Computed values

At the PET-OMat-S (machine-learned potential) level, a neutral Mg interstitial in ZnCd$_5$Mg$_2$S$_8$ in Cm, #8 (32-atom cell, from the pure elements) shows a formation energy E$_f$ of 1.56 eV.
At the hybrid DFT (HSE06) level, a film with its surfaces parallel to the (001) planes of BiRuPb$_2$O$_6$ (about 8 Å thick (on the ordered crystal's own axes), with Sr for the outermost Pb) shows a largest single-site spin moment (m$_{max}$) of 1.659 Bohr magnetons.
At the DFT (r2SCAN) level, the (10-11) surface of SrRu2O6 in P63/mcm (4.1 Å film) shows a surface formation energy of 0.76 J m⁻².
At the BLYP level, the (1 1 0) surface of TaMg$_2$N$_3$ in C2/c, #15 (14.9 Å film) shows a conduction band minimum below the vacuum level of 2.14 eV.
At the optB88-vdW level, Ca2Co3O8 in C2/m shows an electronic DOS in a window of about ±0.4 eV centered on the Fermi energy of 0.515 states/eV per atom, a spin polarization near the Fermi level of -60.51 % and a largest single-site spin moment (m$_{max}$) of 0.703 Bohr magnetons.
According to DFT (r2SCAN), the (1 0 0) surface of Al$_2$ZnW in I-4m2, #119 (5.5 Å film) has a surface formation energy of 2.43 J m⁻².
At the SOGGA level, the (1 0 0) surface of RhRuCaC$_2$ in I-4m2, #119 (3.7 Å film) (remark: doubtful: it includes the strain energy of another functional's geometry) shows a surface formation energy of 1.52 J m⁻².
According to DFT-PBEsol, In$_2$GaPBi$_2$ in F222, #22 has a calculated band gap E$_g$ of 0.00 eV.
According to DFT (r2SCAN), Al$_8$InSr$_5$ in R-3m, #166 has an a-axis length of 5.886 Å and a c of 36.02 Å.
At the HSE06+D3(BJ) level, RhSb$_3$Se$_6$S$_2$ in C2/m, #12 (remark: doubtful: it includes the strain energy of another functional's geometry) shows a heat of formation of -0.29 eV atom⁻¹.
At the PBEsol+DMFT level, Ba2NiTe4O10Cl2 in P-1 shows a maximum long-time d-shell magnetic moment in the paramagnetic phase of 1.865 Bohr magnetons and a largest instantaneous d-electron local moment of 1.902 Bohr magnetons.
At the r2SCAN+D3(BJ) level, the (10-10) surface of AlCu$_3$Ti$_2$ in P6$_3$/mmc, #194 (4.3 Å film) shows a net magnetization of 0.62 μB per atom.
According to PBEsol+DMFT, AlFe$_5$ in P4/mmm, #123 has a maximum long-time d-shell magnetic moment in the paramagnetic phase of 1.900 Bohr magnetons and a largest instantaneous d-electron local moment of 2.378 Bohr magnetons.
According to DFT-PBEsol, a neutral missing Ca atom (20-fold site) in PdPt$_6$Ca$_3$B$_2$ in C2/m, #12 (36-atom cell) has an electronic DOS in a window of about ±0.4 eV centered on the Fermi energy of 0.340 states/eV per atom.
At the WC level, the (11-20) surface of RhKSe$_2$ in P-3m1, #164 (9.6 Å film) shows a conduction band minimum below the vacuum level of 3.34 eV.
According to MS1, a neutral missing Ru atom in GaIr$_6$Ru in P4/mmm, #123 (32-atom cell) has an electronic DOS in a window of about ±0.4 eV centered on the Fermi energy of 0.818 states/eV per atom.